* InScN2 [P3m1]: GW (G0W0@PBE) calculated direct band gap 2.182 eV
* Al2InGa3As6 [No. 157], +1.6% biaxial strain in the (0001) plane: HSE06@PBE calculated direct band gap 0.952 eV
* Li2CdZnF6 [No. 146], -1.5% biaxial strain in the (11-20) plane, other dimensions held: HSE06@PBE calculated direct band gap 6.352 eV
* ordered Ge0.25Si0.75 [No. 8], -3% biaxial strain in the (001) plane: r2SCAN calculated direct band gap 0.546 eV